Within harmonic transition-state theory on r2SCAN+rVV10//rev-vdW-DF2, the reaction Al(CH3CH(CH2)CH3)2F* → Al(CH3CH(CH2)CH3)F* + CH3CH(CH2)CH3* on Al-terminated D023-ZrAl3(110) (remark: the same calculation in rev-vdW-DF2 missed its lab check on barriers) is found to have a log10(kf/s⁻¹) at 200 °C of 12.1, a log10(kf/s⁻¹) at 300 °C of 12.2, a log10(kf/s⁻¹) at 400 °C of 12.2, a log10 of the reverse reaction rate per site in s⁻¹ at unit coverages and 300 °C of 11.0 and a log10 of the reactive sticking coefficient at 300 °C of 0.0.
the surface reaction H2O2(ads) + Cl(ads) → OOH(ads) + HCl(ads) on Rh(111) bearing 6.0 preadsorbed Cl per nm² (1.01 nm² cell) was studied in harmonic transition-state theory on RPBE//rev-vdW-DF2 (remark: an adsorbed state may be short-lived; only an estimate, as no saddle converged), where its log10 of the forward rate constant in s⁻¹ at 200 °C, per site at unit coverages equals 0.7, its log10 of the forward rate constant in s⁻¹ at 300 °C, per site at unit coverages equals 2.6, its log10 of the forward rate constant in s⁻¹ at 400 °C, per site at unit coverages equals 3.9 and its log10 of the reverse reaction rate per site in s⁻¹ at unit coverages and 300 °C equals 10.6.
the breakup of surface-bound HCOOH into adsorbed HCO and OH fragments on the (211) face of iridium already carrying 1.8 CH2CHCH2 per square nanometer (1.09 nm² cell) was studied in harmonic transition-state theory on RPBE//rev-vdW-DF2, where its log10(kf/s⁻¹) at 200 °C equals 6.4, its log10(kf/s⁻¹) at 300 °C equals 7.5, its log10(kf/s⁻¹) at 400 °C equals 8.2 and its log10 of the reverse reaction rate per site in s⁻¹ at unit coverages and 300 °C equals 0.5.
the elementary step cyclo[CH(SiCl2)CHCHCHCH]* → (Cp)* + SiCl2* on Si/Ti-terminated (131) C54-TiSi2 in the a < b < c axis convention was studied in harmonic transition-state theory on RPBE//rev-vdW-DF2, where its log10(kf/s⁻¹) at 200 °C equals 6.4, its log10(kf/s⁻¹) at 300 °C equals 7.7, its log10(kf/s⁻¹) at 400 °C equals 8.6 and its log10 of the reverse reaction rate per site in s⁻¹ at unit coverages and 300 °C equals -5.2.
Al(acac)(CH3)(a) → Al(acac)(a) + CH3(a) at Ru(10-11) (acac: acetylacetonate) was studied in harmonic transition-state theory on optB88-vdW//rev-vdW-DF2 (remark: the same calculation in rev-vdW-DF2 missed its lab check on barriers), where its log10(kf/s⁻¹) at 200 °C equals 3.8, its log10(kf/s⁻¹) at 300 °C equals 5.4, its log10(kf/s⁻¹) at 400 °C equals 6.6 and its log10 of the reverse reaction rate per site in s⁻¹ at unit coverages and 300 °C equals 7.0.
Within harmonic transition-state theory on rev-vdW-DF2, the reaction MoCp2Cl2* + B* → MoCp2Cl* + BCl* on Mo(110) (remark: this method missed its lab check on barriers; the barrier may be far too high, as the path may not begin at the reactant's lowest pose) is found to have a log10 of the forward rate constant in s⁻¹ at 200 °C, per site at unit coverages of -3.2, a log10 of the forward rate constant in s⁻¹ at 300 °C, per site at unit coverages of -0.3 and a log10 of the forward rate constant in s⁻¹ at 400 °C, per site at unit coverages of 1.7.
Within harmonic transition-state theory on optB88-vdW//rev-vdW-DF2, the reaction Co(tmeda)Cl2* → CoCl2* + tmeda* on Si-terminated CoSi2(111) precovered with 8.1 H per nm² (1.49 nm² cell, tmeda: tetramethylethylenediamine) (remark: the same calculation in rev-vdW-DF2 missed its lab check on clean surfaces' barriers; an adsorbed state may be short-lived; it may split as it lands; the layer has a lower arrangement that the search missed; may be too fast, as any rise to the separated fragments isn't counted) is found to have a log10(kf/s⁻¹) at 200 °C of 6.4, a log10(kf/s⁻¹) at 300 °C of 7.6 and a log10(kf/s⁻¹) at 400 °C of 8.5.
Within harmonic transition-state theory on RPBE//rev-vdW-DF2, the reaction Ni(CH2CHCH2)(Cp)* → Ni(CH2CCH2)(Cp)* + H* on Ni-terminated δ-Ni2Si(100) (axes b < a < c) precovered with 3.8 Cl per nm² (1.05 nm² cell) (remark: the layer rearranges into a higher form than its reference, and a lower one may exist; may be too fast, as any rise to the separated fragments isn't counted; the reactant is unbound in this method, so this means little) is found to have a log10(kf/s⁻¹) at 200 °C of 0.6, a log10(kf/s⁻¹) at 300 °C of 2.8 and a log10(kf/s⁻¹) at 400 °C of 4.4.
the reaction Ta(CH3O)2(NH2)* + H* → Ta(CH3O)(NH2)* + CH3OH* on N-terminated ε-TaN(10-11) was studied in harmonic transition-state theory on RPBE//rev-vdW-DF2 (remark: probably too high; only an estimate, as no saddle converged), where its log10 of the forward rate constant in s⁻¹ at 200 °C, per site at unit coverages equals -1.0, its log10 of the forward rate constant in s⁻¹ at 300 °C, per site at unit coverages equals 1.8, its log10 of the forward rate constant in s⁻¹ at 400 °C, per site at unit coverages equals 3.8 and its log10 of the reverse reaction rate per site in s⁻¹ at unit coverages and 300 °C equals 10.9.
Within harmonic transition-state theory on rev-vdW-DF2, Mo(C6H6)2* → Mo(C6H6)* + C6H6* on silicon-terminated tetragonal MoSi2(112) with 4.8 preadsorbed H/nm² (1.65 nm² cell) (remark: this method missed its lab check on clean surfaces' barriers; the path may rise further; only an estimate, as no saddle converged; may be too fast, as any rise to the separated fragments isn't counted) is found to have a log10(kf/s⁻¹) at 200 °C of -7.6, a log10(kf/s⁻¹) at 300 °C of -4.1, a log10(kf/s⁻¹) at 400 °C of -1.6 and a log10 of the reactive uptake coefficient at 300 °C, excluding site blocking by the layer of -11.6.
Within harmonic transition-state theory on rev-vdW-DF2, the reaction Hf(CH3)2* → Hf(CH3)* + CH3* on Hf/N-terminated HfN(100) (remark: this method missed its lab check on barriers) is found to have a log10(kf/s⁻¹) at 200 °C of -1.3, a log10(kf/s⁻¹) at 300 °C of 1.2, a log10(kf/s⁻¹) at 400 °C of 3.0 and a log10 of the reverse reaction rate per site in s⁻¹ at unit coverages and 300 °C of 8.4.
the reaction Sc(CH3NCH2)(N(CH3)2)* → Sc(N(CH3)2)* + CH3NCH2* on Sc/Si-terminated ScSi(010) (axes c < a < b) was studied in harmonic transition-state theory on rev-vdW-DF2 (remark: this method missed its lab check on barriers), where its log10(kf/s⁻¹) at 200 °C equals -8.5, its log10(kf/s⁻¹) at 300 °C equals -4.7, its log10(kf/s⁻¹) at 400 °C equals -2.0 and its log10 of the reverse reaction rate per site in s⁻¹ at unit coverages and 300 °C equals 9.2.
the decomposition of Ni(CO)4* to Ni(CO)3* + CO* on CH3-covered Ni/Si-terminated NiSi(111) at 3.5 CH3/nm² (1.16 nm² cell) was studied in harmonic transition-state theory on RPBE//rev-vdW-DF2 (remark: the layer rearranges into a higher form than its reference, and a lower one may exist; may be too fast, as any rise to the separated fragments isn't counted; the reactant is unbound in this method, so this means little), where its log10(kf/s⁻¹) at 200 °C equals -2.4, its log10(kf/s⁻¹) at 300 °C equals 0.0 and its log10(kf/s⁻¹) at 400 °C equals 1.7.
Within harmonic transition-state theory on RPBE//rev-vdW-DF2, conversion of adsorbed cyclo[C(CC)CCCHCH] to adsorbed CHCHC(CC)CC on RuAl(110) terminated by both Al and Ru is found to have a log10(kf/s⁻¹) at 200 °C of -1.6, a log10(kf/s⁻¹) at 300 °C of 1.1, a log10(kf/s⁻¹) at 400 °C of 2.9 and a log₁₀ of the backward rate constant kb (s⁻¹) at 300 °C of 6.8.
Within harmonic transition-state theory on optB88-vdW//rev-vdW-DF2, the elementary step MoOBr* + * → MoBr* + O* on Mo5Si3(110) with Si termination (remark: the same calculation in rev-vdW-DF2 missed its lab check on barriers; the saddle has no imaginary mode on a rigid slab) is found to have a log10(kf/s⁻¹) at 200 °C of 9.4, a log10(kf/s⁻¹) at 300 °C of 10.1, a log10(kf/s⁻¹) at 400 °C of 10.5 and a log10 of the reverse reaction rate per site in s⁻¹ at unit coverages and 300 °C of 9.4.
Ti(C6H6)* → Ti* + C6H6* on the N/Ti-terminated (100) surface of TiN was studied in harmonic transition-state theory on optB88-vdW//rev-vdW-DF2 (remark: the same calculation in rev-vdW-DF2 missed its lab check on barriers), where its log10(kf/s⁻¹) at 200 °C equals -4.9, its log10(kf/s⁻¹) at 300 °C equals -1.7, its log10(kf/s⁻¹) at 400 °C equals 0.6 and its log10 of the reverse reaction rate per site in s⁻¹ at unit coverages and 300 °C equals 12.0.